Calculated properties

HSE06 on r2SCAN+rVV10 geometries gives aluminum-doped wurtzite Ga₀.₇₅Sc₀.₂₅N (16.7% of cation sites) (zero stress, single Ga₂₈Sc₁₂Al₈N₄₈ SQS, lowest-energy unconstrained switching path found, 48 f.u. reversed) a computed band gap (at the transition state) of 3.59 eV. DD-PBE0 on r2SCAN+rVV10 geometries gives (Sc, Sb) co-doped anatase TiO₂ (1 Sc_Ti + 1 Sb_Ti in 8 f.u.) (most stable ordering identified (Cm), optimized at zero stress) (remark: not checked against measurements) a computed band gap of 3.80 eV. HSE gives monoclinic ZrO₂ (P21/c) with Ca on 3.12% of its metal sites, 1.56% of its O sites vacant as charge compensation and an extra 1.56% vacant without it (stress-free, Zr₃₁CaO₆₂ SQS supercell, one configuration) (remark: not checked against measurements) a computed band gap (counting any defect levels) of 2.44 eV. r²SCAN predicts that gallium-doped wurtzite Al₀.₇₅Sc₀.₂₅N (8.33% of cation sites) ((0001) thin film under -1% biaxial strain, one quasirandom Al₃₂Sc₁₂Ga₄N₄₈ supercell) (remark: the same calculation in HSE06 missed its lab check) has a computed band gap (counting any defect levels) of 4.11 eV. HSE06 on r2SCAN+rVV10 geometries gives Li/In co-substituted wurtzite ZnO with cation-site fractions of 8.33% Li and 8.33% In (stress-free, Zn₄₀Li₄In₄O₄₈ SQS supercell, one configuration) (remark: this method missed its lab check) a computed band gap (counting any defect levels) of 2.12 eV. GGA-PBEsol predicts that Pca2₁ Hf₀.₅Zr₀.₅O₂ with 6.25% Ti on the cation sites ((111) thin film under -3% biaxial strain, one quasirandom Hf₁₅Zr₁₅Ti₂O₆₄ supercell) (remark: not checked against measurements) has a computed band gap (counting any defect levels) of 3.10 eV. DFT-LDA predicts that NaCl-type AlN with Sc substituting 4.17% of the cations (stress-free, Al₄₆Sc₂N₄₈ SQS supercell, one configuration) (remark: the same calculation in HSE06 missed its lab check) has a computed band gap (counting any defect levels) of 3.46 eV. DD-PBE0 on r2SCAN+rVV10 geometries predicts that a perovskite cell of 8 CaTiO₃ units with 2 of its titanium atoms replaced by zirconium (single SQS, zero stress, space group P21) (remark: not checked against measurements; functionals give different space groups) has a computed band gap of 4.20 eV. HSE06 on r2SCAN+rVV10 geometries gives wurtzite AlN with Sc on 33.3% of the cation sites ((0001) film at -2% biaxial strain, one quasi-random Al32Sc16N48 cell, lowest unconstrained path found for polarization reversal in 48 formula units) a computed band gap (at the transition state) of 4.57 eV. HSE06 on r2SCAN+rVV10 geometries predicts that Zn/Si co-substituted wurtzite AlN with cation-site fractions of 4.17% Zn and 4.17% Si (stress-free, Al₄₄Zn₂Si₂N₄₈ SQS supercell, one configuration) (remark: this method missed its lab check) has a computed band gap (counting any defect levels) of 5.18 eV. GGA-PBEsol gives Hf₀.₅Zr₀.₅O₂ in the antipolar Pbca structure with a cation-site Ge doping level of 6.25% (in-plane cell vectors of the polar phase's (001) plane scaled by +1% biaxial strain, own orientation of lowest energy, one special quasi-random Hf₁₅Zr₁₅Ge₂O₆₄ cell) (remark: not checked against measurements) a computed band gap (counting any defect levels) of 3.15 eV. r2SCAN+rVV10 gives polar orthorhombic (Pca21) ZrO2 (clamped to the polar phase's (111) plane at +3% biaxial strain, in its own lowest orientation) (remark: not checked against measurements) a computed band gap of 4.38 eV.